DFT results

## Ag6Al (I4/mmm)
DFT-r2SCAN results
interband part of Im ε(ω) at a photon energy of 0.5 eV: 107
interband part of Im ε(ω) at a photon energy of 0.75 eV: 57
interband part of Im ε(ω) at a photon energy of 1 eV: 29
interband part of Im ε(ω) at a photon energy of 1.25 eV: 13
interband part of Im ε(ω) at a photon energy of 1.5 eV: 7.2
interband part of Im ε(ω) at a photon energy of 2 eV: 8.1

## Ag2AlPd2Sr (Cmmm)
DFT-r2SCAN results
interband part of Im ε(ω) at a photon energy of 3 eV: 6.8
interband part of Im ε(ω) at a photon energy of 5 eV: 3.6

## Au5Sb4 (I4/m)
r2SCAN+rVV10 results
interband part of Im ε(ω) at a photon energy of 0.5 eV: 93
interband part of Im ε(ω) at a photon energy of 0.75 eV: 64
interband part of Im ε(ω) at a photon energy of 1 eV: 46
interband part of Im ε(ω) at a photon energy of 1.25 eV: 40
interband part of Im ε(ω) at a photon energy of 1.5 eV: 34
interband part of Im ε(ω) at a photon energy of 2 eV: 21

## CaTlH (P4/nmm)
DFT-r2SCAN results
interband part of Im ε(ω) at a photon energy of 3 eV: 14
interband part of Im ε(ω) at a photon energy of 5 eV: 2.7

## AgCuHf (P4/nmm)
DFT-r2SCAN results
interband part of Im ε(ω) at a photon energy of 0.5 eV: 20
interband part of Im ε(ω) at a photon energy of 0.75 eV: 28
interband part of Im ε(ω) at a photon energy of 1 eV: 29
interband part of Im ε(ω) at a photon energy of 1.25 eV: 22
interband part of Im ε(ω) at a photon energy of 1.5 eV: 23
interband part of Im ε(ω) at a photon energy of 2 eV: 23

## Ag2AlCa6 (Fmmm)
DFT-r2SCAN results
interband part of Im ε(ω) at a photon energy of 0.5 eV: 126
interband part of Im ε(ω) at a photon energy of 0.75 eV: 39
interband part of Im ε(ω) at a photon energy of 1 eV: 19
interband part of Im ε(ω) at a photon energy of 1.25 eV: 16
interband part of Im ε(ω) at a photon energy of 1.5 eV: 17
interband part of Im ε(ω) at a photon energy of 2 eV: 5.3

## CoSc2Zn (Fm-3m)
DFT-r2SCAN results
interband part of Im ε(ω) at a photon energy of 3 eV: 11
interband part of Im ε(ω) at a photon energy of 5 eV: 7.0

## ZrNb2Mo2 (Cmcm)
DFT-r2SCAN results
interband part of Im ε(ω) at a photon energy of 3 eV: 18
interband part of Im ε(ω) at a photon energy of 5 eV: 17